DFT-r2SCAN run on InGaZnO4 (R3m) with Nb on 6.25% of the In sites (7.7×10²⁰ cm⁻³), crystal with Ga and Zn in separate layers, periodic array of neutral dopants, at the undoped r2SCAN lattice, site symmetry 3m, no spin-orbit coupling (remark: not checked against measurements; another form is close in energy, and other methods may prefer it; its carriers are neither clearly free nor bound) finished: lowest maj.-spin Nb d-level centroid in the CB, E − E_VBM = 2.35 eV, bottom edge of the lowest Nb d level (majority spin) in the CB relative to the VBM = 2.25 eV, upper edge of the lowest majority-spin Nb d band in the conduction band, above the VBM = 2.43 eV, occupancy of the lowest majority-spin Nb d resonance in the conduction band = 100 %, Nb character of the lowest majority spin Nb d-derived conduction-band level = 65 %